Calculated properties

We ran DFT (r2SCAN) on Pt₆Fe₇ (R3̄m, rhombohedral) and found that its number of 3d electrons per iron atom in filled states is 6.7, its Fe 3d-band center vs. EF (occupied states) is -2.85 eV, its number of 5d electrons per platinum atom in filled states is 9.1 and its Pt 5d-band center vs. EF (occupied states) is -3.40 eV.
We ran DFT (r2SCAN) on AlIn₂Ag₈ (C2/m, monoclinic) and found that its number of 3p electrons per aluminum atom in filled states is 2.6 and its Al 3p-band center vs. EF (occupied states) is -3.18 eV.